Calculated properties

| compound | case | theory | remark | relaxation contribution to the Zn 2p3/2 chemical shift with respect to the substrate peak [eV] |
|---|---|---|---|---|
| hydroxyl-terminated wurtzite ZnO(0001) with bridging OH at a surface density of 5.6 nm⁻² | surface Zn atom (bonded to 3 O, and to N of the adsorbate; 1.1 Å below the adsorbate-free surface's top heavy atom) beside the adsorbed product of the step O-H* + In(NMe2)3 → O-In(NMe2)2* + HNMe2, coverage 0.92 × 10¹⁴ cm⁻² | r2SCAN ΔSCF on r2SCAN+rVV10 geometries | its lab check passed, but had no case like this; the slab has an unscreened polarization field; the product may have lower forms; less sure, as electrons probably drifted into a level that the hole pulls down | 0.00 |